At the DFT (r2SCAN) level, CdHg3Te4 (space group R3m) shows a G_Hill of 13.72 GPa, a Hill-averaged Young's modulus of 36.95 GPa, a second-order elastic constant C11 of 62.82 GPa, a second-order elastic constant C12 of 31.14 GPa, a second-order elastic constant C13 of 26.65 GPa and a second-order elastic constant C33 of 66.74 GPa. At the SevenNet-l3i5 (machine-learned potential) level, VCr2GaB4 (space group Pmmm) shows a G_Hill of 100.0 GPa, a Hill-averaged Young's modulus of 260.0 GPa, a ν (Hill average) of 0.300, a speed of sound (longitudinal, polycrystalline) of 7.556 km/s, a v_t (polycrystal) of 4.041 km/s and an elastic-constant Debye temperature T_D of 644.1 K. At the PET-OMat-S (machine-learned potential) level, orthorhombic MnPdNi5 (space group Imm2) shows a G_Hill of 90.79 GPa, a Hill-averaged Young's modulus of 240.1 GPa, a ν (Hill average) of 0.322, a speed of sound (longitudinal, polycrystalline) of 6.062 km/s, a v_t (polycrystal) of 3.103 km/s and an elastic-constant Debye temperature T_D of 459.3 K. At the BEEF-vdW level, RbLiGeF6 (space group P312) shows a G_Hill of 12.34 GPa, a Hill-averaged Young's modulus of 32.15 GPa, a second-order elastic constant C11 of 48.66 GPa, a second-order elastic constant C12 of 21.37 GPa and a second-order elastic constant C13 of 16.47 GPa.